DFT results

When a (010)-oriented surface of orthorhombic Nb2SC [Imm2, no. 44] (6.4 Å film) is calculated with BLYP, the vacuum work function is 4.48 eV.
When substitutional Cl on the Se site (Cl_Se) (next to 3 Hf) in trigonal ordered Hf0.5Ti0.5Se2 [P-3m1, no. 164] (6.25% Cl) is calculated with optB88-vdW, the mean density of states in a window of roughly ±0.4 eV centred on E_F is 0.380 states/eV per atom.
When luzonite-type In0.25Ga0.75N is calculated with DFT (PBE), the polycrystalline transverse sound velocity is 3.709 km/s and the θ_D^el is 525.6 K.
When substitutional Sn on the Al site (Sn_Al) in trigonal Al2SrSi2 [P-3m1, no. 164] (1 in 12) is calculated with LAK (remark: doubtful: it includes the strain energy of another functional's geometry), the substitution energy E_sub is 1.21 eV.
We ran vdW-DF-cx on a neutral Ti vacancy in TiNbSi4 [Amm2] (30-atom cell, from the pure elements) (remark: doubtful: it includes the strain energy of another functional's geometry) and found that its E_form is 2.27 eV.
We ran PBE+D3 on a 2D sheet of tetragonal SnO (2 layers) and found that its cleavage energy E_cl is 0.42 J/m2.
We ran optB88-vdW on substitutional Al on the Sn site (Al_Sn) (site 2 of 2) in trigonal Sn2SiGe3 [P3m1, no. 156] (1 in 8) and found that its mean density of states in a window of roughly ±0.4 eV centred on E_F is 0.139 states/eV per atom.
We ran DFT (PBE) on a (10-10)-oriented surface of 3R-InCuO2 (4.8 Å film) (remark: doubtful) and found that its film thickness (nucleus to nucleus) is 4.297 angstrom and its minimum nearest-neighbour distance is 1.737 angstrom.
When rhombohedral AlInO3 [R3c, no. 161] is calculated with PBE+D3, the cell volume per atom is 10.4 Å3/atom.
We ran DFT-LDA on rhombohedral Al6Ag [R-3, no. 148] and found that its mean density of states in a window of roughly ±0.2 eV centred on E_F is 0.358 states/eV per atom.
We ran AM05 on a (111)-oriented surface of cubic NiCu3 [Pm-3m, no. 221] (8.2 Å film) and found that its vacuum work function is 4.81 eV.
We ran DFT-LDA on hexagonal Y4AsPS3 [P-6m2, no. 187] and found that its calculated bandgap energy is 0.00 eV.
When orthorhombic In3PAsSb [Imm2, no. 44] is calculated with PET-MAD-S 1.6 (machine-learned potential), the E_f is -0.30 eV atom⁻¹.
We ran DFT (PBEsol) on a 2D sheet of ZrBaPCl (remark: doubtful) and found that its CBM depth below vacuum is 3.40 eV.
We ran DFT (PBE) on a (100)-oriented surface of FeB-type HfSi (6.8 Å film) (remark: doubtful: it includes the strain energy of another functional's geometry) and found that its specific surface energy is 2.49 J/m2.
When substitutional O on the Cl site (O_Cl) in orthorhombic LiCl [Immm, no. 71] (under +1.6% of biaxial strain in the (110) plane, 1 in 16) is calculated with DFT (PBE), the calculated maximum bandgap in the neighbourhood of the Fermi energy is 5.147 eV and the calculated E_gap (HOMO-LUMO) is 0.853 eV. In the lab, undoped LiCl (rock salt, Fm-3m) shows a band gap of 9.4 eV (mostly low-temperature values).